First-principles data

[vdW-DF-cx] CrV3P4 (Pm), +2% (001) biaxial strain: DOS near EF (about ±0.2 eV) = 0.557 states/eV per atom
[r²SCAN] Y4Ag3Zn (P4/mmm), -2% (001) biaxial strain: DOS near EF (about ±0.2 eV) = 0.639 states/eV per atom, strain-induced change in total energy = 5.372 meV atom⁻¹, ⟨σ∥⟩ (tension positive) = -1.924 GPa
[v2-sregTM] NbCuAl (Imma), lattice fixed to that of ZrCuAl: DOS near EF (about ±0.2 eV) = 0.600 states/eV per atom
[DFT-LDA] ordered CdSe0.5Te0.5, atomically thin sheet: DOS near EF (about ±0.2 eV) = 0.208 states/eV per atom
[HISS] InGa2BSb4 (R3m), at a pressure of 2 GPa: DOS near EF (about ±0.2 eV) = 0.027 states/eV per atom
[HSE] Hf2CrIr (P4/mmm): DOS near EF (about ±0.2 eV) = 0.350 states/eV per atom, electron spin polarization in an energy window around EF = -73.59 %, largest local spin magnetic moment μ_spin = 2.124 μB
[r²SCAN] CrVNbN3 (I4mm): DOS near EF (about ±0.2 eV) = 0.273 states/eV per atom, electron spin polarization in an energy window around EF = -6.75 %, largest local spin magnetic moment μ_spin = 2.530 μB
[GGA-PBEsol] Sc2Ni3Cu3 (R32): DOS near EF (about ±0.2 eV) = 0.590 states/eV per atom
[r2SCAN+SOC] TiTa5Ge3 (R3), +0.8% (0001) biaxial strain: DOS near EF (about ±0.2 eV) = 0.424 states/eV per atom
[LAK] CuO (P42/mmc), shear strain of +1.5% between the [001] and [100] directions: DOS near EF (about ±0.2 eV) = 0.538 states/eV per atom, Fermi velocity averaged over the Fermi surface = 3.033 10⁵ m/s
[r²SCAN] TiAg2Al (Fm-3m): DOS near EF (about ±0.2 eV) = 0.506 states/eV per atom, Fermi velocity averaged over the Fermi surface = 4.347 10⁵ m/s, Voigt–Reuss–Hill shear modulus = 31.04 GPa, Hill Young's modulus EH = 86.08 GPa, C11 = 133.6 GPa, C12 = 123.2 GPa
[DFT-LDA] ScTi2N3 (P-3m1), lattice fixed to that of ScHf2N3: DOS near EF (about ±0.2 eV) = 0.383 states/eV per atom
[r²SCAN] TiW2Al6 (C222), at a pressure of 12 GPa: DOS near EF (about ±0.2 eV) = 0.709 states/eV per atom
[OFR2] IrCo (I41/amd): DOS near EF (about ±0.2 eV) = 1.181 states/eV per atom, Fermi velocity averaged over the Fermi surface = 3.814 10⁵ m/s, electron spin polarization in an energy window around EF = -14.00 %, largest local spin magnetic moment μ_spin = 1.005 μB
[GGA-PBEsol] Co2Cu5Al (R-3m), +1.5% strain applied along the [0001] axis: DOS near EF (about ±0.2 eV) = 0.625 states/eV per atom, electron spin polarization in an energy window around EF = -44.49 %, largest local spin magnetic moment μ_spin = 1.590 μB, strain-induced change in total energy = 2.016 meV atom⁻¹, applied uniaxial stress (σ > 0 for tension) = 3.757 GPa
[rev-vdW-DF2] NbCdI4 (C2/m): DOS near EF (about ±0.2 eV) = 0.711 states/eV per atom
[vdW-DF-cx] PdGaSn (P4mm), at a pressure of 4 GPa: DOS near EF (about ±0.2 eV) = 0.442 states/eV per atom
[vdW-DF-cx] cubic perovskite BaNbO3, at a pressure of 12 GPa: DOS near EF (about ±0.2 eV) = 0.227 states/eV per atom
[DFT-LDA] TiNiAgAl (F-43m): DOS near EF (about ±0.2 eV) = 0.504 states/eV per atom, Fermi velocity averaged over the Fermi surface = 2.189 10⁵ m/s
[r²SCAN] KNaLiNiO2 (I-4m2): DOS near EF (about ±0.2 eV) = 0.790 states/eV per atom, electron spin polarization in an energy window around EF = -100 %, largest local spin magnetic moment μ_spin = 0.774 μB
[LDA+SOC] ZrCrAl6 (P4/mmm): DOS near EF (about ±0.2 eV) = 0.509 states/eV per atom, largest local spin magnetic moment μ_spin = 1.498 μB, highest atom-resolved orbital moment mL in absolute value = 0.012 μB
[WC] gamma-MnS (P63mc), at 1.5 GPa (remark: not the ground state): DOS near EF (about ±0.2 eV) = 0.612 states/eV per atom, Fermi velocity averaged over the Fermi surface = 2.104 10⁵ m/s, electron spin polarization in an energy window around EF = -42.18 %
[r2SCAN+rVV10] AgFeRh4Al2 (P4/mmm): DOS near EF (about ±0.2 eV) = 0.411 states/eV per atom, electron spin polarization in an energy window around EF = -25.95 %, largest local spin magnetic moment μ_spin = 3.446 μB
[LAK] BaIrRhO6 (P312), at a pressure of 2 GPa (remark: doubtful: the average over energy may be far from the value at the Fermi level itself, and can even change the other way): DOS near EF (about ±0.2 eV) = 0.375 states/eV per atom
[HSE] MgMnSi (P4/nmm), +2.4% [001] uniaxial strain, lateral dimensions fixed: DOS near EF (about ±0.2 eV) = 0.294 states/eV per atom, electron spin polarization in an energy window around EF = 7.58 %, largest local spin magnetic moment μ_spin = 3.389 μB
[OFR2] Ba2SnAs2 (Immm): DOS near EF (about ±0.2 eV) = 0.320 states/eV per atom
[HSE06+D3(BJ)] 1T-VS2 (P-3m1), at a pressure of 6 GPa: DOS near EF (about ±0.2 eV) = 0.471 states/eV per atom, Fermi velocity averaged over the Fermi surface = 5.824 10⁵ m/s
[r2SCAN+D3(BJ)-ATM] ordered LaCuAl0.5Ga2.5 (Amm2), -1.2% strain applied along the [001] axis: DOS near EF (about ±0.2 eV) = 0.338 states/eV per atom, strain-induced change in total energy = 0.820 meV atom⁻¹, applied uniaxial stress (σ > 0 for tension) = -1.131 GPa
[r²SCAN] YHg2Al2 (I4/mmm): DOS near EF (about ±0.2 eV) = 0.223 states/eV per atom
[AM05] TiNbSn2As2 (P4mm), +1.5% (001) biaxial strain: DOS near EF (about ±0.2 eV) = 0.371 states/eV per atom
[DFT-LDA] ZrPdAuIn (F-43m), -1% (111) biaxial strain: DOS near EF (about ±0.2 eV) = 0.447 states/eV per atom, Fermi velocity averaged over the Fermi surface = 5.770 10⁵ m/s
[optB88-vdW] Ba2NiPtRu2Ge4 (P-4m2), +1.5% (001) biaxial strain: DOS near EF (about ±0.2 eV) = 0.417 states/eV per atom